crystal  space group  theory  result
Ca5Rh3  P63/mcm  r²SCAN  mean Ca Bader volume 15.3 Å^3; mean Rh Bader volume 38.3 Å^3
ReClF3  P-1  r2SCAN+rVV10  mean Re Bader volume 12.1 Å^3; mean Cl Bader volume 28.5 Å^3; mean F Bader volume 14.5 Å^3
Hg3PdCs  Pm-3m  r²SCAN  mean Cs Bader volume 36.3 Å^3; mean Pd Bader volume 20.0 Å^3; mean Hg Bader volume 33.3 Å^3
CuV2O6 (copper metavanadate)  P-1  r²SCAN  mean Cu Bader volume 9.8 Å^3; mean V Bader volume 7.1 Å^3; mean O Bader volume 14.4 Å^3
BaSrIrSi  R3m  r2SCAN+rVV10  mean Ba Bader volume 38.8 Å^3; mean Sr Bader volume 41.3 Å^3; mean Ir Bader volume 32.3 Å^3; mean Si Bader volume 18.8 Å^3
BaCuO2 (barium cuprate)  Cmcm  r²SCAN  mean Ba Bader volume 24.1 Å^3; mean Cu Bader volume 12.3 Å^3; mean O Bader volume 14.2 Å^3
Rb2SrUSe4  P2/m  r2SCAN+rVV10  mean Rb Bader volume 29.2 Å^3; mean Sr Bader volume 19.4 Å^3; mean U Bader volume 21.6 Å^3; mean Se Bader volume 40.4 Å^3
ordered YGa0.5Al1.5  Pmm2  r²SCAN  mean Y Bader volume 16.7 Å^3; mean Ga Bader volume 28.4 Å^3; mean Al Bader volume 21.0 Å^3
YbKCs2F6  Fm-3m  r²SCAN  mean Cs Bader volume 36.3 Å^3; mean K Bader volume 18.1 Å^3; mean Yb Bader volume 11.9 Å^3; mean F Bader volume 17.3 Å^3
InZn2Pd  Cmcm  r²SCAN  mean Pd Bader volume 18.8 Å^3; mean Zn Bader volume 15.0 Å^3; mean In Bader volume 19.2 Å^3
Rb2PdS2  Immm  r2SCAN+rVV10  mean Rb Bader volume 26.1 Å^3; mean Pd Bader volume 21.0 Å^3; mean S Bader volume 28.0 Å^3
Pu3CeTl4O12  C2/m  r2SCAN+U  mean Tl Bader volume 25.0 Å^3; mean Ce Bader volume 15.5 Å^3; mean Pu Bader volume 14.2 Å^3; mean O Bader volume 13.6 Å^3